Calculated properties

- AlHfSr2O6 [Fm-3m]: PBEsol E_f -3.05 eV per atom
- CdGeTeO6 [P312]: r2SCAN+rVV10 harmonic average of the effective mass of holes over crystal directions 1.137 mₑ
- Cd4Cl3FAt4 [I-42m]: HSE06+D3 min. optical phonon freq. at Γ (imag. as negative) -103.0 cm^-1
- CdAs2 (cadmium diarsenide) [I4122], under an applied pressure of 1.5 GPa: PBEsol Voigt–Reuss–Hill shear modulus 20.19 GPa, VRH Young's modulus 53.71 GPa, elastic stiffness constant C11 56.76 GPa, elastic stiffness constant C12 46.81 GPa, elastic stiffness constant C13 45.23 GPa
- Rh2Ga2Ge [P-3m1]: r2SCAN+rVV10 volume 15.3 Å³ per atom
- Mo2H [I41/amd]: PBEsol density 9.720 g/cm3, nearest-neighbor distance averaged over all atoms 1.997 Å, lattice parameter along the a axis 6.098 Å, unit-cell edge length c 7.090 Å, average Mo-site bond length (first coordination sphere) 1.997 Å
- WC-type niobium nitride [P-6m2]: PBEsol (remark: without LO-TO splitting) highest phonon wavenumber at q = 0 (without LO–TO splitting) 547 cm^-1
- ordered GaP0.2As0.8 [R3m]: GFN1-xTB (tight binding) volume 23.7 Å³ per atom
- CuPt4 [I4/m]: optB86b-vdW D(E) averaged from about 0.2 eV below to about 0.2 eV above E_F 1.297 states/eV per atom
- Ti3TaC2N2 [P4/mmm], lattice fixed to that of HfTi3C2N2: LDA D(E) averaged from about 0.2 eV below to about 0.2 eV above E_F 0.375 states/eV per atom
- WTa4 [R-3m], -1.5% uniaxial strain parallel to [11-20]: HSE06 volume 17.5 Å³ per atom
- CaNb2Pt2 [I4/mmm]: HSEsol D(E) averaged from about 0.2 eV below to about 0.2 eV above E_F 0.605 states/eV per atom
- ordered CsLaZn0.5Cd0.5Se3 [Amm2]: WC electron band mass 0.27 mₑ
- WAs2 [C2/m]: HSE06 (remark: without LO-TO splitting) highest phonon wavenumber at q = 0 (without LO–TO splitting) 320 cm^-1
- In4GaPd [P4/mmm]: PBEsol resistivity ρ at 300 K 11.0 μΩ-cm
- AlIn3P3Sb [Pm], +1.2% uniaxial strain along [100]: r2SCAN min. optical phonon freq. at Γ (imag. as negative) 48.03 cm^-1